Task: estimate the transition-state theory on r2SCAN+rVV10 result for the reaction O-AlBr2* + H2O → O-AlBr(OH)* + HBr (co-reactant's ligand exchange; following O-H* + AlBr3 → O-AlBr2* + HBr; the grafted Al is bonded to one O and two OH of the surface) on hydroxylated α-Al2O3(0001), with 15.3 bridging OH per nm² (1.37 nm² cell) (remark: this method missed its lab check on barriers; a lower path may exist; the products lie above the transition state; the saddle may be that of another motion).
Answer: log10 of the number of barrier crossings per second per free site from the gas at 1 Torr, 300 °C 5.0, log10 of the number of barrier crossings per second per free site from the gas at 1 Torr, 400 °C 4.8, log10[k(100 °C)/s⁻¹], starting from the adsorbed state 6.4, log10[k(200 °C)/s⁻¹], starting from the adsorbed state 7.9, log10[k(300 °C)/s⁻¹], starting from the adsorbed state 9.0 and log10[k(400 °C)/s⁻¹], starting from the adsorbed state 9.7